Calculated properties

WSrBa2O6 [C2/m], (110) surface plane
functional: DFT-r2SCAN
r2SCAN-calculated energy of nondissociative adsorption of H2: -0.19 eV

Zn15ScGe16P32 [I-4]
functional: DFT-r2SCAN
remark: the magnetic order is undecided
site magnetic moment (max.): 0.24 μ_B
saturation magnetic polarisation Js: 0.01 T

BaCuSF (barium copper sulfur fluoride) [P4/nmm]
functional: the study of doping limits (r²SCAN+rVV10, against HSE06's band edges)
n-type pinning energy below the CBM: 1.82 eV
p-type doping limit above the VBM: -0.76 eV
max(n-type doping limit below CBM, p-type doping limit above VBM): 1.82 eV

Cr5Si [P-3m1]
functional: DFT-r2SCAN
crystal density: 6.61 g cm⁻³
decomposition energy ΔEd (compound minus competing phases): 29 meV/atom
cohesion energy: 3.76 eV/atom
total DOS at the Fermi energy: 0.56 per eV per atom

zinc-blende InAs [F-43m]
functional: the study of doping limits (r²SCAN, against HSE06's band edges)
n-type pinning energy below the CBM: -1.35 eV
p-type doping limit above the VBM: -0.73 eV

Ir3NiY2 [R-3m], (0001) surface plane, ISPIN = 1
functional: DFT-r2SCAN
work function Φ: 2.95 eV

Sc2InS4 [Fd-3m]
functional: r²SCANh
volume: 22.4 Å³/atom

CdAgLaAs2 [P3m1]
functional: DFT-r2SCAN
enthalpy of formation: -0.84 eV/atom

InRh2Si [Pmmn]
functional: r²SCAN+rVV10
magnetic moment: 0.00 Bohr magnetons per atom

chalcopyrite magnesium silicon phosphide, (110) surface plane, slab: large
functional: the study of adsorption in HSE06 (starting from r²SCAN's structures)
CO adsorption energy (HSE06): -0.46 eV

AlCdSbTe [Pmn21], (010) surface plane, against: Si
functional: HSE06, as a correction to r²SCAN+rVV10
HSE06-calculated ionization energy (IE): 5.20 eV
E_vac − EC (HSE06): 3.36 eV

Sr6GeO8 [Fm-3m]
functional: DFT-r2SCAN
enthalpy of formation: -2.73 eV/atom